Calculated properties

When a complex of substitutional Au and substitutional S in c-Si (net spin 1 μB at charge 0 and 0 μB at charge -1) is calculated with HSE06, the acceptor ionization energy (−1/0) is 0.98 eV and the (−1/0) defect level below the bottom of the conduction band is 0.16 eV.
We ran r2SCAN+rVV10 on (2×1)-reconstructed Ge(100) with one H on every dimer atom after H→Cl exchange of 3.1 per nm² (1.28 nm² cell) (remark: this method missed its lab check on level shifts) and found that its E_HOMO of the slab's top half (vs. vacuum level) is -5.94 eV and its LUMO level of the upper half of the slab relative to vacuum is -4.54 eV.
We ran r²SCAN on grain boundary diffusion of Pb along the Σ5 (310)[001] symmetric tilt grain boundary in fcc Rh (remark: this method missed its lab check; may depend on the cell's width) and found that its activation energy difference relative to bulk diffusion, along the easiest direction is -1.09 eV and its Qgb − Qv + E_seg (minimum over directions, E_seg < 0 for segregation) is -2.14 eV.
We ran r²SCAN on a periodically ordered alloy containing 1 Se_Mo per 16 Mo lattice sites in Mo (Im-3m) (neutral Mo15Se cell of symmetry Pm-3m, in tension along [100], other stresses relaxed) and found that its true stress at 1% elongation is 3.06 GPa, its true stress at 2.5% elongation is 7.29 GPa, its true stress at 5% elongation is 13.6 GPa, its true stress at 7.5% elongation is 18.9 GPa, its true stress at 10% elongation is 22.8 GPa and its true stress at 12.5% elongation is 24.9 GPa.
When Pca2₁ HfO2 with 3.12% Be on cation sites, compensated by vacancies on 1.56% of O sites (clamped to the polar phase's (111) plane at -2% biaxial strain, in its own lowest orientation, one quasi-random Hf31BeO63 cell) is calculated with r²SCAN (remark: not checked against measurements), the shortest pseudocubic lattice parameter is 5.006 Å, the intermediate pseudocubic lattice parameter is 5.007 Å and the longest pseudocubic lattice parameter is 5.204 Å.
When a substitutional Mg impurity at the Ge site in α-quartz GeO2 (charge +2, spin 2, about C1 symmetry, nucleus: Mg with 5 O at 2.00 to 2.24 Å, part of the defect, 3.42 Å from the atom with the most spin) is calculated with DD-PBE0 on HSE06 geometries (remark: a lower, rearranged state exists; the ground state is unsure; the isotropic part lacks core polarization), the A_iso(²⁵Mg) is 2.29 MHz and the anisotropic ²⁵Mg hyperfine coupling constant b (A∥ = a + 2b) is 0.05 MHz.
When Co35Ti65 in the amorphous state (melt-quenched, begun with parallel moments, atoms at rest) is calculated with PBEsol + Kubo-Greenwood (remark: this method missed its lab check on glasses; a learned potential made the glass), the residual resistivity for spin along the initial magnetization, that channel alone is 320 micro-ohm cm and the single-channel residual resistivity for spin opposite to the starting moments is 320 micro-ohm cm.
When an N atom (bonded to H, C and Si, and to Ga of the surface) of intact adsorbed SiH2(NHtBu)2 on OH-terminated amorphous InGaZnO4 (6.9 OH nm⁻²) (coverage 0.43 per nm²) is calculated with r2SCAN ΔSCF on r2SCAN+rVV10 geometries (remark: its lab check passed, but had no case like this; one small patch, and a learned potential made the glass; the surface is metastable, as it has a lower form; a bond of the surface opens), the N 1s core ionization energy (relative to the vacuum level of the surface with no adsorbate, calibrated using one experimental peak) is 403.64 eV.
When Li on Ga's site next to a vacancy of N in wurtzite GaN (P63mc) (charge +1, atom: Li with 3 N at 1.93 to 1.94 Å, part of the defect) is calculated with r2SCAN ΔSCF (remark: such values missed their lab check, which had only other elements), the ΔEB(Li 1s) relative to Li_Ga (q = -2) is 1.62 eV, the initial-state Li 1s binding-energy shift with respect to the Li_Ga defect with charge -2 is 1.60 eV and the Li 1s XPS shift due to final-state effects (referenced to lithium substituting for gallium in the -2 charge state) is 0.02 eV.
We ran optB86b-vdW on r2SCAN geometries on a substitutional Zr impurity at the Ta site in Ta2C (P-3m1) (rich limits set by the pure elements or spontaneous vacancies, ignoring other compounds) (remark: not checked against measurements) and found that its solution energy of Zr under Ta-rich conditions, relative to bulk Zr is 0.19 eV and its solution energy of Zr under C-rich conditions, relative to bulk Zr is -0.80 eV.
We ran r2SCAN+rVV10 on the reaction Si-C + HBr → Si-Br + H-C of one molecule with one Si-C bond in hydrogenated a-SiC containing 42 atom % H (Si40C44H60 supercell) (at one 1.88 Å bond picked for a low transition state, with the attacked Si bonded to 3 C and 1 Si, and the leaving C to 2 H and 2 Si at angles of 111°, 111° and 112° to the bond, in the product) (remark: the glass is a bond-switching model) and found that its Si···C separation of the attacked centre and the leaving atom is 3.47 Å, its Si···Br separation of the attacked centre and the guest molecule's Br is 2.33 Å, its separation between the incoming molecule's Br and the transferred H is 3.03 Å and its distance between the leaving C and the transferred H is 1.09 Å.
When Mg-segregated Cu(111)/3C-SiC(-1-1-1) coincidence interface, C-terminated (substituting on the most open Cu site, one solute atom per 0.72 nm², matched at 13:9 surface cells, rotated by 13.9°, SiC strained by -1.4% and -1.4%) is calculated with r²SCAN (remark: not checked against measurements; an idealized interface, with no sites tried inside the SiC), the E_seg relative to a substitutional site in bulk Cu (negative if bound) is -0.04 eV.